Computed values

We ran optB88-vdW//rev-vdW-DF2 on the reaction BN* → B* + N* on Ru(10-15) (remark: the same calculation in rev-vdW-DF2 missed its lab check) and found that its activation barrier from the adsorbed reactant is 1.51 eV.